First-principles data

- Ni(CH₃N(CH₃)CH₂CHN(CH₃)CH₃)Cl₂ on the Al termination of NiAl(100): rev-vdW-DF2 (remark: some starts fell apart, so it may be short-lived) intramolecular C–C bond length of the adsorbed species 1.53 angstrom, intramolecular Ni–N bond length of the adsorbed species 2.11 angstrom, longest Ni-Cl bond length in the adsorbate 2.63 angstrom